When Ag2CdSnS4 (Pm) (uniaxially strained by +4.5% along [100], zero transverse strain) is calculated with PET-OMat-S (machine-learned potential), the energy relative to the unstrained cell is 11.50 meV/atom and the uniaxial stress, positive in tension is 3.125 GPa.

We ran PBEsol on InGa3AlAs5 (R3m) and found that its volume is 23.8 Å³ per atom.

When RbCdInBr6 (P312) is calculated with r2SCAN+D3(BJ)-ATM, the static dielectric constant is 6.7.

When Zn2Si (Immm) is calculated with PBEsol, the lowest optical phonon at the zone centre (negative if imaginary) is 74.92 cm⁻¹.

We ran HSE06 on Ca3W2N6 (I4/mmm) (-3.6% (001) biaxial strain, out-of-plane dimension fixed) and found that its density of states within about 0.4 eV of the Fermi level is 0.053 states/eV per atom, its energy relative to the unstrained cell is 50.34 meV/atom and its mean in-plane stress, positive in tension is -17.93 GPa.

We ran r2SCAN on As5P3 (P3m1) (remark: doubtful: it includes the strain energy of another functional's geometry) and found that its formation energy is 0.05 eV per atom.

We ran PBEsol on BeZnTe2 (I-42d) (remark: without LO-TO splitting) and found that its highest zone-center phonon is 478 cm⁻¹.

We ran PBEsol on Ti2TaMo3 (Cmmm) and found that its density of states within about 0.2 eV of the Fermi level is 1.462 states/eV per atom.

When Sr2IrH5 (I4mm) is calculated with LDA, the theoretical smallest direct gap is 0.749 eV.

We ran PET-MAD-S 1.6 (machine-learned potential) on Ca4ZnCd3Si4 (Imm2) and found that its volume is 23.1 Å³ per atom.

When Rb2LiIrCl6 (I4/m) is calculated with r2SCAN (remark: doubtful), the lowest optical phonon at the zone centre (negative if imaginary) is 27.71 cm⁻¹.

We ran GFN1-xTB (tight binding) on Ga3Al2PAs4 (R3m) and found that its lowest optical phonon at the zone centre (negative if imaginary) is 38.04 cm⁻¹.

We ran HSE06 on Mg2Hg2SSe3 (P3m1) and found that its volume is 27.0 Å³ per atom.

We ran r2SCAN on MgLa2 (Cmcm) and found that its lowest optical phonon at the zone centre (negative if imaginary) is 25.18 cm⁻¹.

We ran PBEsol on KAuS (Pnma) and found that its theoretical band gap is 1.91 eV.

We ran PBEsol on Ag5BiF8 (C2/m) and found that its volume is 16.1 Å³ per atom.

When ZrAuAl (F-43m) is calculated with OFR2, the formation energy is -0.64 eV per atom.

We ran HISS on Ti4ZnCoN2 (Amm2) (remark: doubtful: the cell and its end members may not have kept one structure) and found that its energy of mixing from Ti2ZnN and Ti2CoN in the Cmcm structure is -1.039 meV/atom.

When ordered VGe0.25Sn0.75 (Amm2) is calculated with MACE-MPA-0 (machine-learned potential), the volume is 20.3 Å³ per atom.

When fluorite-type PtGa2 (uniaxial [001] strain of +1%) is calculated with PBEsol, the density of states within about 0.2 eV of the Fermi level is 0.379 states/eV per atom, the mean Fermi velocity is 10.54 10⁵ m/s, the Drude plasma energy (mean over directions) is 8.290 eV, the Drude plasma energy (in the basal plane) is 8.214 eV, the Drude plasma energy (along c) is 8.439 eV and the resistivity times mean free path, ρλ (mean over directions) is 8.046 10⁻¹⁶ Ω m².

When NbVIr2O8 (Immm) is calculated with r2SCAN, the density of states within about 0.4 eV of the Fermi level is 0.319 states/eV per atom, the spin polarisation near the Fermi level is 24.67 % and the largest spin moment on one atom is 1.060 μB.

When NiAs-type titanium monoselenide ((11-20) biaxial strain, ε = -1%) is calculated with PET-MAD-S 1.6 (machine-learned potential) (remark: without LO-TO splitting), the highest zone-center phonon is 285 cm⁻¹.

When LaBiFeAlO6 (R3) is calculated with r2SCAN (remark: not the ground state), the magnetic moment is 0.50 μB per atom.

We ran PBEsol on YNi (Cmcm) and found that its density of states within about 0.2 eV of the Fermi level is 0.766 states/eV per atom and its mean Fermi velocity is 3.718 10⁵ m/s.